First-principles data

HgBa2CoO4 (space group P4/mmm), +1.5% uniaxial strain along [100] / DFT (PBE) / density of states within about 0.2 eV of the Fermi energy: 0.367 states/eV per atom / degree of spin polarisation around E_F: -51.46 % / maximum spin magnetic moment on a single atom: 1.617 μB
SrCaFeNbO6 (space group F-43m) / PW91 / density of states within about 0.2 eV of the Fermi energy: 0.377 states/eV per atom / degree of spin polarisation around E_F: -100 % / maximum spin magnetic moment on a single atom: 0.917 μB
MnFePd3Co3 (space group P2/m) / DFT (PBEsol) / density of states within about 0.2 eV of the Fermi energy: 0.955 states/eV per atom / degree of spin polarisation around E_F: -51.46 % / maximum spin magnetic moment on a single atom: 3.363 μB
HfVN2 (space group P-6m2) / DFT (PBEsol) / density of states within about 0.2 eV of the Fermi energy: 0.433 states/eV per atom / mean carrier speed at the Fermi energy: 3.337 10⁵ m/s
Ti2NbVSi4 (space group Pmmm) / DFT (PBE) / density of states within about 0.2 eV of the Fermi energy: 0.592 states/eV per atom
YB6 (space group Pm-3m) / r2SCAN meta-GGA / density of states within about 0.2 eV of the Fermi energy: 0.120 states/eV per atom / Hill shear modulus: 92.83 GPa / Young's modulus (Voigt–Reuss–Hill average): 237.7 GPa / elastic stiffness c11: 485.5 GPa / elastic stiffness c12: 27.26 GPa / elastic stiffness c44: 45.37 GPa [measured: Young's modulus 383 GPa]
MnNi2Cu (space group Cmmm) / DFT-LDA (remark: not the ground state) / density of states within about 0.2 eV of the Fermi energy: 1.099 states/eV per atom / mean carrier speed at the Fermi energy: 2.573 10⁵ m/s / maximum spin magnetic moment on a single atom: 2.069 μB
Ta3NbC4 (space group C2/m) / TPSS / density of states within about 0.2 eV of the Fermi energy: 0.334 states/eV per atom